{"compound": "SrTcF6", "space_group": "R-3m", "method": "r²SCAN", "d_NN(Tc–F) [Å]": 1.94, "d_NN(Sr–F) [Å]": 2.66}
{"compound": "Ca6P2Pt", "space_group": "P-62m", "method": "r2SCAN+rVV10", "d_NN(Ca–P) [Å]": 2.90, "d_NN(Ca–Pt) [Å]": 2.97}
{"compound": "F2Mn2OSe2Sr2", "space_group": "I4/mmm", "method": "r²SCAN", "d_NN(Mn–O) [Å]": 2.06, "d_NN(Sr–F) [Å]": 2.49, "d_NN(Mn–Se) [Å]": 2.80}
{"compound": "AlCrNa2O4", "space_group": "P2/m", "method": "r2SCAN+U", "d_NN(Al–O) [Å]": 1.93, "d_NN(Cr–O) [Å]": 2.00, "d_NN(Na–O) [Å]": 2.31}
{"compound": "Ra5SSe4", "space_group": "Immm", "method": "r2SCAN+rVV10", "d_NN(Ra–S) [Å]": 3.32, "d_NN(Ra–Se) [Å]": 3.37}
{"compound": "Ce2N2PuTe2", "space_group": "C2/m", "method": "r²SCAN", "d_NN(Pu–N) [Å]": 2.20, "d_NN(Ce–N) [Å]": 2.34, "d_NN(Pu–Te) [Å]": 3.10}
{"compound": "YBiTe", "space_group": "P4/nmm", "method": "r2SCAN+rVV10", "Bi–Bi nearest-neighbor distance [Å]": 3.08, "d_NN(Y–Te) [Å]": 3.17}
{"compound": "AlB2BiO6", "space_group": "C2", "method": "r²SCAN", "d_NN(B–O) [Å]": 1.34, "d_NN(Al–O) [Å]": 1.72, "d_NN(Bi–O) [Å]": 2.11}
{"compound": "AgAm2Cl8", "space_group": "C2/m", "method": "r2SCAN+rVV10", "d_NN(Ag–Cl) [Å]": 2.55, "d_NN(Am–Cl) [Å]": 2.72}
{"compound": "NaIr2Ga2", "space_group": "P4/mbm", "method": "r²SCAN", "d_NN(Ir–Ga) [Å]": 2.57, "d_NN(Na–Ga) [Å]": 2.83}
{"compound": "Co3GeSi2", "space_group": "P6/mmm", "method": "r²SCAN", "d_NN(Co–Si) [Å]": 2.32, "d_NN(Co–Ge) [Å]": 2.43}
{"compound": "Ba2Bi4CaIn2", "space_group": "C2/m", "method": "r2SCAN+rVV10", "d_NN(In–Bi) [Å]": 2.94, "d_NN(Ca–Bi) [Å]": 3.29, "d_NN(Ba–Bi) [Å]": 3.65}
{"compound": "Cu3SSe2", "space_group": "Cc", "method": "r²SCAN", "d_NN(Cu–S) [Å]": 2.22, "d_NN(Cu–Se) [Å]": 2.36}
{"compound": "CaNpO8Zr2", "space_group": "Cmmm", "method": "r²SCAN", "d_NN(Np–O) [Å]": 2.03, "d_NN(Zr–O) [Å]": 2.05, "d_NN(Ca–O) [Å]": 2.27}
{"compound": "Li3CeCl7", "space_group": "Cm", "method": "r2SCAN+rVV10", "d_NN(Li–Cl) [Å]": 2.41, "d_NN(Ce–Cl) [Å]": 2.64}
{"compound": "NbNiTi", "space_group": "Fmmm", "method": "r²SCAN", "Ni–Ni nearest-neighbor distance [Å]": 2.45, "d_NN(Ti–Ni) [Å]": 2.53, "Nb–Nb nearest-neighbor distance [Å]": 2.59}
{"compound": "CaPtZn3", "space_group": "Cmcm", "method": "r²SCAN", "d_NN(Pt–Zn) [Å]": 2.47, "d_NN(Ca–Zn) [Å]": 3.13}
{"compound": "Al2Au4CuSc", "space_group": "R-3m", "method": "r²SCAN", "d_NN(Cu–Au) [Å]": 2.64, "d_NN(Au–Al) [Å]": 2.66, "d_NN(Sc–Au) [Å]": 2.87}
{"compound": "Ba2Sn2Sb3", "space_group": "C2/m", "method": "r2SCAN+rVV10", "d_NN(Sn–Sb) [Å]": 2.91, "d_NN(Ba–Sb) [Å]": 3.47}
{"compound": "Nb15Ru", "space_group": "Pm-3m", "method": "r²SCAN", "d_NN(Nb–Ru) [Å]": 2.80, "Nb–Nb nearest-neighbor distance [Å]": 2.83}
{"compound": "vanadia (V2O5)", "space_group": "P-1", "method": "r²SCAN", "d_NN(V–O) [Å]": 1.63}
{"compound": "SnTi3", "space_group": "I4/mmm", "method": "r²SCAN", "d_NN(Ti–Sn) [Å]": 2.87, "Ti–Ti nearest-neighbor distance [Å]": 2.87}
{"compound": "Ce4O10U", "space_group": "I4/m", "method": "r2SCAN+U", "d_NN(U–O) [Å]": 2.29, "d_NN(Ce–O) [Å]": 2.35}
{"compound": "C3S3Ta2Ti4", "space_group": "C2/c", "method": "r²SCAN", "d_NN(Ti–C) [Å]": 2.14, "d_NN(Ta–C) [Å]": 2.15, "d_NN(Ti–S) [Å]": 2.52}